{"formula": "Cu2SiSe4", "sg": "I-42m", "case": "neutral Cu-on-Si antisite, 35-atom cell", "xc": "HSE", "DOS within ~0.4 eV of EF [states/eV per atom]": 0.580}
{"formula": "TlAsTe2", "sg": "R3m, rhombohedral", "xc": "DFT-LDA", "remark": "doubtful: it includes the strain energy of another functional's geometry", "E_form [eV/atom]": -0.1}
{"formula": "CoNi2Te2", "sg": "Ibam, orthorhombic", "case": "(010)-oriented surface, film 10.4 angstroms in thickness", "xc": "r²SCAN+rVV10", "electron work function [eV]": 4.4}
{"formula": "cobaltous chromate", "sg": "Cmcm, orthorhombic", "xc": "HSE", "calculated E_gap [eV]": 2.6}
{"formula": "KHSe3", "sg": "P-1, triclinic", "case": "(100)-oriented surface, film 12.6 angstroms in thickness", "xc": "DFT-LDA", "remark": "doubtful: it includes the strain energy of another functional's geometry", "surface energy γ [J/m2]": 0.3}
{"formula": "YRh4Ga2Al", "sg": "R-3m, rhombohedral", "case": "(10-10)-oriented surface, film 3.7 angstroms in thickness", "xc": "HSE", "DOS within ~0.2 eV of EF [states/eV per atom]": 0.341}
{"formula": "Sc4SbTe3", "sg": "I4/mmm", "case": "neutral Te vacancy (site 1 of 2), 32-atom cell, from the pure elements", "xc": "PET-MAD-S 1.6 (machine-learned potential)", "E_f [eV]": 3.6}
{"formula": "Pb3Sn3Se2Te4", "sg": "Cm, monoclinic", "case": "V_{Pb}⁰ (site 1 of 3), supercell size: 36 atoms", "xc": "GGA-PBEsol", "calculated energy gap between occupied and unoccupied states [eV]": 0.000}
{"formula": "In5Ga3P4As4", "sg": "Cm, monoclinic", "xc": "MACE-MPA-0+D3(BJ) (machine-learned potential)", "mean atomic volume [A^3/atom]": 25}
{"formula": "ordered Hf0.5Ti0.5N", "sg": "R-3m, rhombohedral", "case": "Ti_{Hf}⁰, supercell size: 28 atoms", "xc": "r²SCAN", "DOS within ~0.4 eV of EF [states/eV per atom]": 0.409}
{"formula": "La2Cu2O5", "sg": "Pbam", "case": "Co substituting for Cu, 1 in 8", "xc": "HSE", "remark": "doubtful: it includes the strain energy of another functional's geometry", "substitutional energy [eV]": -5.9}
{"formula": "CrPd4", "case": "(001)-oriented film, approximately 8 Å thick, with Mo on the outermost Cr sites", "xc": "GGA-PBEsol", "magnetic moment [Bohr magnetons per atom]": 0.3}
{"formula": "AgNbSe3", "sg": "Cmcm, orthorhombic", "case": "(100)-oriented surface, film 3.5 angstroms in thickness", "xc": "r²SCAN", "electron affinity (EA) [eV]": 5.0}
{"formula": "indium digermanate", "sg": "Fd-3m, cubic", "case": "W_{Ge}, 1 of 8 replaced", "xc": "BEEF-vdW", "remark": "doubtful: the moment doesn't fit the electron count, so bands are partly filled on this k-mesh", "total magnetization of the cell [Bohr magnetons]": 1.188, "maximum atom-resolved spin moment [Bohr magnetons]": 0.832}
{"formula": "Mg4Pt2GaGe", "sg": "P-6m2, hexagonal", "case": "(11-20)-oriented surface, film 10.9 angstroms in thickness", "xc": "r²SCAN+rVV10", "remark": "doubtful", "DOS within ~0.2 eV of EF [states/eV per atom]": 0.366}
{"formula": "Ag3Sn", "sg": "P63/mmc", "case": "neutral N interstitial, 24-atom cell", "xc": "HSE", "DOS within ~0.4 eV of EF [states/eV per atom]": 0.243}